First-principles data

amorphous mixed oxide of indium, gallium and zinc in the atomic proportions 2:3:1, In atom (neighbours O at 2.10, 2.15, 2.18, 2.18, 2.25 and 2.39 Å; nearest metal Ga at 3.07 Å; 4.1 Å from the defect) at an O vacancy with one H 6.0 Å away (charge 0; as H on metal; the missing O was bonded to 1 In and 2 Ga; the metals nearest to the vacant site are In at 2.0 Å, Zn at 2.2 Å, Ga at 2.5 Å, Ga at 3.0 Å and In at 3.1 Å) by LAK on r2SCAN geometries (remark: a learned potential made the glass; this form is never the stable one in HSE06) -> integrated s spin density within the atom's PAW sphere 0.008 electrons, p-orbital spin population in the atom's PAW sphere 0.004 electrons, l = 2 spin population in the atom's PAW augmentation sphere 0.001 electrons
atomic N on the Si/Ti-terminated Ti5Si3(0001) surface, 2.1 N atoms/nm², most stable site by r2SCAN+rVV10 on rescaled rev-vdW-DF2 geometries (remark: the same calculation in rev-vdW-DF2 missed its lab check on pure metals; the slab may have a lower magnetic state) -> Ead of N with μ_N = E(NH3) − (3/2) E(H2) (gas-phase molecules, negative if exothermic) -1.70 eV
monoclinic hafnium(IV) oxide, pair made of substitutional N on the O site and substitutional Ca on the Hf site, charge -2, spin 1/2, on the O site with 4 Hf at a mean 2.20 Å, about C1 symmetry, nucleus: Hf with 6 O at 2.04 to 2.30 Å and 1 N at 2.14 Å, 2.14 Å from the atom with the most spin by hybrid DFT (HSE06) -> site spin magnetisation (Voronoi-cell integration) -0.004 electrons, PAW-sphere s spin population of the atom -0.001 electrons, p-orbital spin population in the atom's PAW sphere -0.001 electrons, d contribution to the site's PAW-sphere spin magnetisation -0.004 electrons
HfSiO4 [I41/amd], N on O's site, net spin 1 μB at charge +4 and 2 μB at charge +3 by DFT (r2SCAN) (remark: it has rearranged away from the named sites; the same atoms are lower as another defect; one charge is never the lowest (negative U); the spin is unsure; such energies were too low in their lab check) -> vertical PL energy, conduction band electron captured by the defect at q = +4 3.55 eV, optical ionization energy (vertical) for hole detrapping from charge +4 2.44 eV
(101)-oriented alpha-cristobalite SiO2 with 4.9 Q3 Si-OH surface sites per nm², band of the symmetric C-H stretch of CH3 bonded to Si (3 modes per cell) at the reacting site before the step O-SiMe3* + AlCl3 → O-AlCl2* + SiMe3Cl (earlier: SiMe3(NMe2) binds at O-H and loses NMe2 as HNMe2), 1.6 nm² supercell by DFT (PBEsol) (remark: such values missed their lab check in r2SCAN+rVV10) -> intensity-weighted mean harmonic frequency 2945 cm-1
lone tantalum (Ta) atom on free-standing pristine monolayer 1H-WSe2, lattice stretched 6% in both in-plane directions, at the transition state for crossing the sheet by r2SCAN+rVV10 -> perpendicular distance from the mid-plane of the sheet 2.77 angstrom, Ta Bader charge 0.95 e, minimum Ta–Se distance 2.48 angstrom, minimum Ta–W distance 2.76 angstrom, sheet distortion energy (E_dist) 0.59 eV
O vacancy with added NH near the interface of SiO2 on the polar faces of 4H-SiC, 0.7 Å from interface 2 on the amorphous SiO2 side, C-face (000-1) 4H-SiC/SiO2 interface by HISS (remark: one site in one model; the same calculation in HSE06 missed its lab check) -> defect level (+1/0) above EV of 4H-SiC 0.54 eV
amorphous GaZnO_x (Ga/Zn = 2/1), O atom (bonded to 3 Ga at 1.82 to 1.92 Å), pristine structure from quench run 3 by HSE06 on r2SCAN geometries (remark: such values missed their lab check; a learned potential made the glass) -> ¹⁷O NMR quadrupolar coupling parameter C_Q 5.81 MHz
amorphous InZnO_x (In/Zn = 2/1), O atom (bonded to 3 In and 1 Zn at 2.01 to 2.26 Å), pristine structure from quench run 4 by HSE06 on r2SCAN geometries (remark: such values missed their lab check; a learned potential made the glass) -> ¹⁷O NMR quadrupolar coupling parameter C_Q 1.17 MHz
HCOOH* → COOH* + H* on Ru(10-15) precovered with 0.6 cymene nm⁻², 1.69 nm² cell, cymene: p-cymene by harmonic transition-state theory on RPBE//rev-vdW-DF2 (remark: the search may have missed a lower arrangement of the layer) -> base-10 logarithm of the per-site reverse rate constant in s⁻¹ at 300 °C and unit coverages 4.5
amorphous ZrSiO4, one Kr atom, at one cell's bottleneck, in a ring of 1 Zr, 6 Si and 7 O atoms, centred 1.67 Å from the nearest atom of the undisturbed glass, closest contact Kr to O 2.67 Å, at the transition state by r2SCAN+rVV10 (remark: a learned potential made the glass) -> krypton partial charge from Bader analysis 0.02 e, greatest distance moved by any atom of the glass 1.03 angstrom, strain energy of the glass network 1.22 eV
amorphous mixed oxide of indium, gallium and zinc in the atomic proportions 2:1:3, O atom (bonded to 4 Zn; 3.33 Å from the defect) at an O vacancy (charge +2; the missing O was bonded to 1 Ga and 3 Zn; nearest metals Zn at 2.3 Å, Zn at 2.4 Å, Zn at 2.6 Å, Ga at 3.0 Å and Zn at 3.4 Å) by HSE06 on r2SCAN geometries (remark: such values missed their lab check; a learned potential made the glass) -> ¹⁷O NMR quadrupolar coupling parameter C_Q 4.06 MHz
gas-phase ionizing electron–SbH2(NiPr2) collision yielding SbH2 + NiPr2⁺ + 2e (fragment ion rearranged) by r2SCAN-D4//ωB97X-D3(BJ) (remark: not checked against measurements) -> thermochemical reaction threshold ΔE(0 K) 6.45 eV
4H-SiC(0001):H, one H per outermost Si atom, recoil ejection of C from the surface, C sitting 2.10 Å below the top atom, 4-fold coordinated to substrate Si, kicked straight out along the normal, lateral cell area 0.98 nm², 0 K by r2SCAN molecular dynamics (remark: not checked against measurements) -> recoil ejection threshold 19.3 eV, recoil threshold in units of the frozen-atom removal energy 1.46
antiparallel CdCl2 (top)/HfSe2 (bottom) bilayer during a lateral shift from AbC AcB to AbC BaC stacking, anion positions in capital letters, lowest plane first, strained to remove the lattice mismatch by HSE06-D3(BJ) on r2SCAN+rVV10 geometries (remark: not checked against measurements) -> change in the electrostatic potential discontinuity, top-side minus bottom-side vacuum -8.7 mV, switchable out-of-plane polarization P_2D (half the absolute change in dipole per area) 0.038 pC/m
freestanding rutile-type SnO2 (P42/mnm) nanosheet with (110) faces and a thickness of 4 cation layers, 2×1 cell, on both faces each of 1 O replaced by 2 Cl, 43 Å² cell by r2SCAN+rVV10 (remark: not checked against measurements; the k-mesh can miss a band edge) -> ionisation energy I (mean of top and bottom faces) 8.03 eV, Eea averaged over the two sides 6.50 eV, calculated Eg (counting any surface states) 1.53 eV
cubic Y2O3 [Ia-3], F on O's site next to a vacancy of O, charge 0, spin 1/2, about C1 symmetry, nucleus: Y with 5 O at 2.21 to 2.36 Å, 3.88 Å from the atom with the most spin by PBEsol on HSE06 geometries (remark: hardly checked against measurements for such a metal; the orbital term is left out, and may be large; the isotropic part lacks core polarization) -> isotropic HFCC of ⁸⁹Y 3.67 MHz, axial component b of the ⁸⁹Y hyperfine tensor (where A∥ = a + 2b) -2.57 MHz
diamond cubic elemental silicon [Fd-3m, No. 227], pair made of a substitutional Se impurity and a substitutional Se impurity, charge +1, spin 1/2, about D3d symmetry, nucleus: Si with 4 Si at 2.35 to 2.36 Å, 5.86 Å from the atom with the most spin, mean of 12 alike by DD-PBE0 on HSE06 geometries (remark: probably depends on the cell's size; sensitive to the k-mesh) -> site spin magnetisation (Voronoi-cell integration) 0.006 electrons
one H atom captured in an O vacancy in a-AlSnZnO_x (Al:Sn:Zn = 1:2:4), defect charge state +1, H environment: 3 bonded Zn (1.60, 1.79, 2.12 Å), nearest O (2.56 Å) by DFT (r2SCAN) (remark: a learned potential made the glass; this method's wavenumbers just missed their lab check) -> highest hydrogen mode frequency, harmonic 1723 cm-1, q_Bader(H) -0.44 e
V_O–NH complex near the HfO2/Si(001) interface, d = 0.3 Å from interface 1 (upper Si(001)/a-HfO2 interface) into amorphous HfO2 by DFT (r2SCAN) (remark: one site in one model; the defect moves or rebonds away from this site; a nearby site is lower; the passivant doesn't stay bonded at the defect; includes a wider rearrangement of the stack; its depth differs with its charge; not checked against measurements) -> binding energy (bound if positive) w.r.t. the free NH radical, p-type limit with EF at the VBM of Si 6.74 eV
zinc-blende GaAs [F-43m], interstitial W, charge +1, spin 1/2, about C3v symmetry, nucleus: Ga with 4 As at 2.37 to 2.48 Å and 1 W at 2.74 Å, 2.74 Å from the atom with the most spin by hybrid DFT (HSE06) (remark: the isotropic part lacks core polarization) -> smallest-magnitude principal value of the ⁶⁹Ga hyperfine tensor -117 MHz, gallium-69 hyperfine parameter along the principal axis of second-strongest coupling -124 MHz, ⁶⁹Ga principal hyperfine coupling constant (largest in magnitude) -124 MHz
antipolar o-Hf0.5Zr0.5O2 (Pbca) with 6.25% of cation sites occupied by Ba and 6.25% by W, σ = 0, single SQS configuration, Hf14Zr14Ba2W2O64 by DFT (LDA) (remark: not checked against measurements) -> smallest pseudocubic lattice constant 5.021 angstrom, pseudocubic lattice parameter bpc, with apc ≤ bpc ≤ cpc 5.066 angstrom, longest cell edge in the pseudocubic setting 5.211 angstrom
perovskite-phase SrTiO3 with Nd occupying 3 of the Sr sites and Al occupying 3 of the Ti sites in 8 formula units, monodomain at 0 K and constant strain, one unstressed quasi-random configuration, SG P1, pseudocubic lattice parameters a ≤ b ≤ c by r2SCAN+rVV10 with PBEsol's Born charges and ε∞ (remark: this method missed its lab check; the cell is polar, so this may be a frozen ferroelectric's response; omits the quantum motion that keeps real SrTiO3 non-polar) -> differential permittivity along b averaged over fields from −1 to +1 MV/cm 95.1, induced polarization ΔPb at 1 MV/cm (E ∥ b, polarity with the weaker response) 7.62 μC/cm2, dielectric energy density at 1 MV/cm applied in the less easily polarised sense of the b axis 3.43 J/cm³, induced dipole moment per unit volume at 1 MV/cm along the dielectrically softer sense of b 9.04 μC/cm2, energy-storage density W at E = 1 MV/cm (E ∥ b, softer polarity) 4.19 J/cm³
SiCl2OH adsorbed on Si-terminated Mo5Si3(110) by optB88-vdW//rev-vdW-DF2 (remark: the same calculation in rev-vdW-DF2 missed its lab check) -> formation energy relative to H2O(g), SiH4(g), HCl(g) and H2(g) -3.92 eV